formula  case  method  remark  result
unsupported 6-cation-layer (011) slab cleaved from ferroelectric o-HfO2 (Pca21)  bulk P ∥ c, clean slab  r²SCAN+rVV10  not checked against measurements; it may have no barrier to the lower form; only metastable; the k-mesh can miss a band edge  EA (bulk band edge, positive polar face) 1.01 eV; electron affinity (EA) based on the bulk conduction band edge, on the face with negative polarisation charge 2.32 eV
isolated slab with 6 metal-atom layers built from bulk P21/c ZrO2 in the (100) orientation  surface cell: 1 × 2, adsorbates: none  HSE06 on r²SCAN+rVV10 geometries  not checked against measurements; the k-mesh can miss a band edge  electron affinity (EA) based on the bulk conduction band edge, averaged over the top and bottom surfaces 3.30 eV
freestanding (001)-oriented film of TiO2 in the α-PbO2 structure (Pbcn, 7 cation layers thick)  indices based on a 4.5 × 5.5 × 4.9 Å unit cell, bare surfaces  one-shot HSE06 on r²SCAN+rVV10 orbitals and geometries  not checked against measurements; one-shot gaps come out too wide in this compound; the k-mesh can miss a band edge  electron affinity (EA) based on the bulk conduction band edge, averaged over the top and bottom surfaces 3.49 eV
a free-standing (110) film of 2 cation layers cut from rutile (P42/mnm) GeO2  bare  HSE06 on r²SCAN+rVV10 geometries  not checked against measurements; the k-mesh can miss a band edge  electron affinity (EA) based on the bulk conduction band edge, averaged over the top and bottom surfaces 5.45 eV